Calculated properties

B2 AuMg (Pm-3m); r²SCAN; compression modulus: 93 GPa
Li5SbO5 (C2/m); r²SCAN+rVV10; compression modulus: 79 GPa
Sr3BaSb2O (I4mm); r²SCAN+rVV10; compression modulus: 42 GPa
Co4ThHo (F-43m); r²SCAN; compression modulus: 126 GPa
Sc3Sb2S (Immm); r²SCAN; compression modulus: 78 GPa
In2CoSc3 (P4/mmm); r²SCAN; compression modulus: 80 GPa
Ga17Nb36C18P (P-6m2); r²SCAN; compression modulus: 190 GPa
Fe2CrAl (Fm-3m); r²SCAN; compression modulus: 132 GPa
AlCa3N3 (P21/c); r²SCAN+rVV10; compression modulus: 105 GPa
PtY2BaO5 (P4/mbm); r²SCAN; compression modulus: 150 GPa
Y2SbSe (Pmmn); r²SCAN; compression modulus: 71 GPa
HfLi2O3 (Cmmm); r²SCAN; compression modulus: 134 GPa
Pd3Co4 (I4/mmm); r²SCAN; compression modulus: 193 GPa
Zr4CuS8 (F-43m); r²SCAN; compression modulus: 66 GPa
Sc3SbO6 (R-3); r²SCAN; compression modulus: 163 GPa
Bi2MnHf4 (I4/mcm); r²SCAN+rVV10; compression modulus: 87 GPa